Simulation summary

When hafnium-site niobium in cubic Laves phase HfMo₂ (site fraction 1/8) is calculated with PBEsol, the near-Fermi-level density of states (DOS, window half-width ≈ 0.4 eV) is 0.581 states/eV per atom.
We ran PBEsol on the (0 1 0) surface plane of CuGaSeTe (No. 9) (8.2 Å thick film) and found that its surface energy γ is 0.40 J m-2.